With LAK on r2SCAN geometries, we obtain for an O atom (bonded to 1 In and 2 Ga; to 2 In and 2 Ga without the defect; 2.70 Å from the defect) at interstitial H (charge -1; as H on metal; nearest metals In at 1.9 Å, In at 2.1 Å, Ga at 3.1 Å, Ga at 3.1 Å and Zn at 3.4 Å) in low-density non-crystalline InGaZnO$_{4}$ (mass density 5.24 g/cm³) (remark: such values missed their lab check; a learned potential made the glass; usually not the lowest form at this charge; the sign means little, as η is near 1) a ¹⁷O QCC (C_Q) of 3.42 MHz.